{"compound": "the first intermediate in the aqueous cleavage of the In-O bond of In(OH)2(H2O)-OZn(OH)(H2O)2 (a cluster model of an oxide of In, Ga, Zn or Sn, such as IGZO or ITO) by HF with H3O⁺", "system": "3 further explicit waters, etchant at 1 mol/L, its parts already together, a path on which the metal first binds the new group; at this point: with the bond whole and a new group other than water on the metal", "method": "ωB97M-V/SMD//B3LYP-D4", "WBI of the In–O bond to the leaving group": 0.36, "intrinsic atomic orbital partial charge on the central indium atom [e]": 1.61, "intrinsic atomic orbital (IAO) charge of the departing oxygen [e]": -0.98, "Wiberg bond index (WBI) for the new In-F bond": 0.45}